Calculated properties

CH₃NH₂* → CH₃NH* + H* on θ-CuAl₂(101) (Al/Cu-terminated) was studied in rev-vdW-DF2 (remark: not checked against measurements), where its reaction energy (each species adsorbed separately) equals -0.27 eV.
the CH₃C(CH)(CH₃)NH₂ + O → CH₃C(C)(CH₃)NH₂ + OH reaction with all species adsorbed on W(110) was studied in optB88-vdW//rev-vdW-DF2 (remark: not checked against measurements), where its reaction energy (each species adsorbed separately) equals 0.58 eV.
the reaction CH3OH* → CH2OH* + H* on Al-terminated D023-ZrAl3(110) was studied in RPBE//rev-vdW-DF2 (remark: not checked against measurements), where its reaction energy (each species adsorbed separately) equals 0.04 eV.
The etch step (*Ge)(*GeH)GeBr2 → the surface without it + GeBr2(g) (GeBr2 leaving; once the site has reacted with 1 HBr) on H-terminated Ge(110) (one H per surface Ge atom) (periodic slab with a lateral area of 1.36 nm²) was studied in HSE06-D3(BJ)//r2SCAN+rVV10 (remark: r2SCAN+rVV10 missed its lab check on desorption), where its reaction energy (to the separated products) equals 1.06 eV and its desorption energy of the gaseous product equals 0.85 eV.
Within rev-vdW-DF2, the reaction [CH3][N]1[SiH]2[N]([CH3])[C]12[CH3]* → cyclo[C(CH3)(NCH3)N(CH3)SiH]* on Ni/Si-terminated NiSi(010) (axes b < a < c) (remark: not checked against measurements; a pose with a barely broken bond is lower) is found to have a reaction energy (each species adsorbed separately) of 0.43 eV.
AlH(CH₃)₂* → Al(CH₃)₂* + H* on Ni-precovered Al/Ni-terminated NiAl(110) (22.4 Ni/nm²) (simulation cell of 0.94 nm² in the surface plane) was studied in RPBE//rev-vdW-DF2 (remark: this method puts whole depositions too far uphill; the surface itself rearranges; the program warned about an electronic state; the layer rearranges into a higher form than its reference, and a lower one may exist; an adsorbed state may be short-lived; it may split as it lands), where its reaction energy (each species adsorbed separately) equals 0.44 eV.
Within RPBE//r2SCAN+rVV10, the ligand transfer F* + Hacac → acac* + HF, which hands acac to the added Ga atom (originally bonded to 6 F) on GaF₃(01-12) plus one GaF₃ unit (lateral cell area of 2.01 nm²) (remark: not checked against measurements; the product has a lower form) is found to have a reaction energy (from the separated reactants to the separated products) of -0.21 eV and a desorption energy of the gaseous product of -0.06 eV.
Within optB88-vdW//rev-vdW-DF2, the reaction H2* + I* → HI* + H* on Mo(321) precovered with 6.3 I per nm² (1.11 nm² cell) (remark: not checked against measurements; an adsorbed state may be short-lived) is found to have a reaction energy (each species adsorbed separately) of 0.77 eV.